{"compound": "SiS2", "space_group": "Pna21", "system": "+1.5% biaxial strain in the (001) plane, other dimensions held", "method": "HISS", "lowest optical phonon at the zone centre (negative if imaginary) [cm⁻¹]": 92.56}
{"compound": "LaPtSi", "space_group": "I41md", "method": "PBEsol", "remark": "without LO-TO splitting", "highest zone-center phonon [cm⁻¹]": 339}
{"compound": "monoclinic Ir2RhP3I5Cl", "space_group": "Cm, #8", "method": "vdW-DF-cx", "remark": "doubtful: it includes the strain energy of another functional's geometry", "formation energy [eV per atom]": -0.47}
{"compound": "LaCN2Cl", "space_group": "P21/m", "method": "r2SCAN50", "computed smallest direct gap [eV]": 7.947}
{"compound": "orthorhombic AlSnCu", "space_group": "Ima2, #46", "method": "optB86b-vdW", "formation energy [eV per atom]": -0.03}
{"compound": "rhombohedral NaLi4NBr2", "space_group": "R-3m, #166", "method": "PBEsol", "volume [Å³ per atom]": 16.3}
{"compound": "monoclinic InGaScAsS3", "space_group": "Cm, #8", "method": "r2SCAN+D3(BJ)-ATM", "remark": "doubtful", "electron effective mass [electron masses]": 0.41}
{"compound": "cubic ferrosoferric oxide", "system": "at a pressure of 20 GPa", "lab value": "Fe3O4 (inverse spinel, Fd-3m) at ambient pressure: saturation moment per atom = 0.57 μB", "method": "AM05", "remark": "doubtful: the run may have ended in a false, metastable or unconverged electronic or spin state", "magnetic moment [μB per atom]": 0.86}